| Compound | Case | Theory | Remark | IE shift vs. bare film (from bulk Ev, avg. of both faces) [eV] |
|---|---|---|---|---|
| a free-standing (101) film of 6 cation layers cut from tetragonal (P42/nmc) Hf0.5Zr0.5O2 | indexed on a 3.6 × 3.6 × 5.2 Å cell, Hf and Zr in alternate planes, with 2 H2O taken up on each face per 45 Å² cell | one-shot HSE06 on r2SCAN+rVV10 orbitals and geometries | not checked against measurements; sensitive to the arrangement of H | -0.46 |
| a free-standing (011) film of 8 cation layers cut from polar orthorhombic (Pca21) ZrO2 | polar axis c, 1×2 cell, with 1 × (F⁻ added on the positive face and O replaced by F on the negative face) per 76 Å² cell | r2SCAN+rVV10 | not checked against measurements; the bare film is only metastable; it may have no barrier to the lower form; only metastable | 1.12 |